Compound  Symmetry  Theory  Imaginary part of the interband dielectric function at 3 eV  Imaginary part of the interband dielectric function at 5 eV
Na2AgSnCl6  R3  r²SCAN+rVV10  0.41  1.0
Y2ZnGa3  P3m1  r²SCAN  14  9.5